Calculated properties

- gas-phase dissociation Ge(OEt)2 → Ge(OEt) + OEt: PBE0-D3(BJ)//ωB97X-D3(BJ) (remark: not checked against measurements; a structure keeps a stray imaginary mode) bond dissociation energy at 0 K 3.73 eV
- XeF2 adsorbed on a free monolayer of MoS2, with one top S in 16 missing, coverage 0.72 per nm², reacted: split into Xe (unbound), F (on S) and F (on Mo), 2 Xe-F bonds opened: HSE06-D3//r2SCAN+rVV10 (remark: not checked against measurements; other products may be lower) reactive adsorption energy from the gas (negative if exothermic) -3.36 eV
- reaction Al(EtCp)(CH3)2* → Al(EtCp)(CH3)* + CH3* on Al/Ni-terminated NiAl(110): rev-vdW-DF2 (remark: this method missed its lab check) activation barrier from the adsorbed reactant 0.17 eV, energy of the transition state relative to the gas-phase reactant -1.07 eV
- a Si dangling bond (backed by two C and one N) near the interface of nitrided SiO2 on 4H-SiC(11-20), 0.6 Å into the 4H-SiC from interface 1, total charge 0, reaction: Si• + NH3 → Si-NH2 + H: HISS + transition-state theory with a kT/h prefactor (remark: one path at one site in one model; the bonds that change differ from those named; not checked against measurements) log10 of the zero-point-corrected forward rate per second (at 125 °C) -1.7, log10 of the zero-point-corrected forward rate per second (at 400 °C) 4.5, log10 of the zero-point-corrected reverse rate per second (at 125 °C) 6.8, log10 of the zero-point-corrected reverse rate per second (at 400 °C) 9.5
- gaseous FeCl2(CO)4, name: tetracarbonyldichloroiron: r2SCAN-D4//ωB97X-D3(BJ) electronic energy of the quintet relative to the singlet 1.65 eV
- decomposition step of surface-bound cyclic CH2CH2CH2CH2CH2 to cyclic CH2CH2CH2CH2CH plus adsorbed H on Al/Co-terminated CoAl(110): RPBE//rev-vdW-DF2 energy of the transition state relative to the gas-phase reactant 1.16 eV
- rutile tin(IV) oxide, interstitial Pt atom: HSE06 (remark: a lower state may be missing; a charge may not be stable; this method missed its lab check on levels) zero phonon line (hole capture at charge +3) 1.56 eV, relaxation energy (hole capture at charge +3) 1.68 eV, mean phonon energy (hole capture at charge +3) 51 meV, lower bound on the Huang Rhys factor (hole capture at charge +3) 33.1, classical barrier to nonradiative capture (hole capture at charge +3) 0.00 eV
- 4H-carborundum, Si vacancy paired with B at the Si position, on the hexagonal site of Si and the hexagonal site of Si, net spin 3 μB at charge -2 and 2 μB at charge -3, in a metastable form at charge -3: DD-r2SCAN (remark: the spin is unsure; the pair isn't bound at some charges) mass-weighted displacement ΔQ between the charge states (-2/-3) 0.77 amu^½ Å, largest displacement of an atom between the charge states (-2/-3) 0.06 Å
- gaseous CH2FCHF2, name: 1,1,2-trifluoroethane: binary-encounter-Bethe (BEB) theory on Hartree-Fock orbitals with an ωB97M-V threshold (remark: not checked against measurements; its ionization threshold is unsure) electron-impact ionization rate coefficient (Maxwellian electrons, kT = 2 eV) 2.2e-17 m³/s, electron-impact ionization rate coefficient (Maxwellian electrons, kT = 3 eV) 3.1e-16 m³/s, electron-impact ionization rate coefficient (Maxwellian electrons, kT = 5 eV) 3.3e-15 m³/s, electron-impact ionization rate coefficient (Maxwellian electrons, kT = 10 eV) 2.7e-14 m³/s
- amorphous In-Ga-Zn-O (In:Ga:Zn = 1:1:2), Zn atom (neighbours O at 1.97, 1.98, 2.01 and 2.02 Å; nearest metal Zn at 2.89 Å; 5.1 Å from the defect) at an O vacancy holding one H (charge 0; as H on metal; the missing O was bonded to 2 Ga and 1 Zn; nearest metals Ga at 1.9 Å, Zn at 2.5 Å, Ga at 2.7 Å, Zn at 3.1 Å and Zn at 3.2 Å): r2SCAN (remark: not checked against measurements; a learned potential made the glass; the isotropic part lacks core polarization; this form is never the stable one in HSE06) isotropic ⁶⁷Zn hyperfine coupling 20.3 MHz, principal ⁶⁷Zn hyperfine value (smallest in size) 19.2 MHz, principal ⁶⁷Zn hyperfine value (middle in size) 19.5 MHz, principal ⁶⁷Zn hyperfine value (largest in size) 22.1 MHz
- gas-phase dissociative electron attachment e⁻ + Ir(EtCp)(CO)2 → Ir(CO)2⁻ + EtCp: B2GP-PLYP-D3(BJ)//ωB97X-D3(BJ) (remark: not checked against measurements) thermochemical threshold energy at 0 K 2.08 eV
- an adatom of Cl on free-standing monolayer GeS (puckered): r2SCAN+rVV10 (remark: one charge is never the lowest in HSE06 (negative U); such values missed their lab check) transition level above valence band (+1/0) 0.72 eV, transition level below conduction band (+1/0) 1.26 eV, transition level relative to the vacuum level (+1/0) -4.62 eV, transition level above valence band (0/-1) 0.80 eV, transition level below conduction band (0/-1) 1.18 eV, transition level relative to the vacuum level (0/-1) -4.53 eV
- zinc-blende-type AlN alloyed with Zn and Ti at cation fractions of 8.33% and 8.33%, respectively, stress-free, one quasi-random Al40Zn4Ti4N48 cell: r2SCAN+rVV10 effective coordination number of N 3.9, mean bond length of N 1.901 Å
- gaseous Mo(MeCp)2, name: bis(methylcyclopentadienyl)molybdenum: ωB97M-V without VV10//ωB97X-D3(BJ) (remark: not checked against measurements) mean static electronic polarizability 24.3 Å³
- adsorbate-free Si(001)-(2×1), reaction Ge2H6(g) → Ge2H5* + H* (dissociative adsorption; Ge2H5 goes to the Ge atom and H to the Si atom) at the two atoms of one dimer (bare Si and bare Ge), 2.36 nm² cell: r2SCAN+rVV10 zero-point correction to the activation barrier (from the adsorbed state) -0.03 eV, zero-point correction to the transition-state energy (relative to the separated reactants) -0.02 eV, zero-point correction to the adsorption energy before reaction 0.01 eV, zero-point correction to the reaction energy (from the separated reactants to the product) 0.02 eV
- O vacancy near the interface of La-doped HfO2/SiO2 on Si(001), 4.8 Å into the amorphous HfO2 from interface 2, the first interface of SiO2 with HfO2, total charge +1, reaction: H in the O vacancy → the vacancy + H on a nearby anion: HSE06 (remark: one path at one site in one model; not checked against measurements) forward barrier 2.81 eV